Within r2SCAN, triclinic AlCd₂AgSe₄ (P1) (ordering with P1 symmetry, 54% of pairs unlike) is found to have an energy relative to the Cm order of 12.02 meV/atom.